formula; symmetry; system; method; remark; result
hexagonal gallium nitride; -; Ga vacancy neighboring a Mn atom occupying a Ga lattice site, charge 0, spin 5/2, about Cs symmetry, nucleus: Ga with 4 N at 1.93 to 1.95 Å, 4.51 Å from the atom with the most spin, mean of 2 alike; DD-PBE0 on HSE06 geometries; may be spin-contaminated; "quadrupole coupling eQVzz/h of ⁶⁹Ga 10.8 MHz; net spin on the atom (in its Voronoi cell) -0.004 electrons"
beta-gallium oxide; -; Ti atom occupying a Ga lattice site neighboring an Al atom occupying a Ga lattice site, charge 0, spin 1/2, on the Ga site with 6 O at a mean 2.00 Å and the Ga site with 6 O at a mean 2.00 Å, about C1 symmetry, nucleus: Ga with 6 O at 1.93 to 2.08 Å, 3.08 Å from the atom with the most spin; HSE06; -; "quadrupole coupling eQVzz/h of ⁶⁹Ga 7.63 MHz; field-gradient asymmetry η 0.88; net spin on the atom (in its Voronoi cell) 0.007 electrons; net s spin on the atom (in its PAW sphere) 0.006 electrons; net p spin on the atom (in its PAW sphere) 0.002 electrons; net d spin on the atom (in its PAW sphere) 0.001 electrons"
IGZO; P2/m, No. 10; Tc atom occupying a Ga lattice site, Ga and Zn ordered in rows, charge +1, spin 3/2, about Cs symmetry, nucleus: Ga with 5 O at 1.86 to 2.21 Å, 3.41 Å from the atom with the most spin, mean of 2 alike; PBEsol on HSE06 geometries; -; "quadrupole coupling eQVzz/h of ⁶⁹Ga 11.9 MHz; net spin on the atom (in its Voronoi cell) 0.017 electrons"
4H-silicon carbide; P6₃mc, No. 186; Ga atom occupying a Si lattice site neighboring a Be atom occupying a Si lattice site, 4H polytype, charge 0, spin 1/2, on the hexagonal site of Si and the hexagonal site of Si, about C1 symmetry, nucleus: Ga with 4 C at 1.97 to 2.09 Å, part of the defect, 3.57 Å from the atom with the most spin; HSE06; "not fully relaxed; probably depends on the cell's size"; "quadrupole coupling eQVzz/h of ⁶⁹Ga 37.7 MHz; field-gradient asymmetry η 0.56; net spin on the atom (in its Voronoi cell) 0.002 electrons; net s spin on the atom (in its PAW sphere) -0.002 electrons; net p spin on the atom (in its PAW sphere) 0.004 electrons; net d spin on the atom (in its PAW sphere) 0.004 electrons"
α-Al2O3; R-3c; Ga on Al's site next to interstitial Cu, charge 0, spin 1/2, about C3 symmetry, nucleus: Ga with 3 O at 1.91 to 1.92 Å and 1 Cu at 2.10 Å, part of the defect and with the most spin; PBEsol on HSE06 geometries; this charge is never the stable one; "quadrupole coupling eQVzz/h of ⁶⁹Ga -46.9 MHz; net spin on the atom (in its Voronoi cell) 0.286 electrons"